Calculated properties

With DD-r²SCAN, we obtain for the N-Sc pair (N$_{O}$–Sc$_{Hf}$) in ferroelectric orthorhombic hafnia (lowest-energy structure taken separately for each charge) (remark: not checked against measurements) a relaxation volume in charge state +2 with the Fermi level at the valence band maximum of 3.4 Å³, a defect relaxation volume in charge state +2 at E$_F$ = E$_{CBM}$ of 7.1 Å³, a gradient of formation energy against tensile biaxial strain, (001) plane, charge +2, p-type limit (E$_F$ at VBM) of -72 meV/% and a slope of defect formation energy vs. tensile strain, uniaxial stress along [100], charge +2, Fermi level at the valence band edge of 1 meV/%.
With DD-r²SCAN, we obtain for the Ca-Hf pair (Ca$_{Al}$–Hf$_{Al}$) in α-aluminum oxide (lowest-energy structure taken separately for each charge) (remark: not checked against measurements) a relaxation volume in charge state +1 with the Fermi level at the valence band maximum of 22.6 Å³ and a defect relaxation volume in charge state +1 at E$_F$ = E$_{CBM}$ of 30.7 Å³.
Calculations on Be on Si's site next to N on C's site in 4H-SiC in P63mc (in its lowest form at each charge) with DD-r²SCAN (remark: not checked against measurements) yield a relaxation volume in charge state -1 with the Fermi level at the valence band maximum of -3.6 Å³, a defect relaxation volume in charge state -1 at E$_F$ = E$_{CBM}$ of -4.1 Å³, a gradient of formation energy against tensile biaxial strain, (001) plane, charge -1, p-type limit (E$_F$ at VBM) of 148 meV/% and a slope of defect formation energy vs. tensile strain, uniaxial stress along [100], charge -1, Fermi level at the valence band edge of 59 meV/%.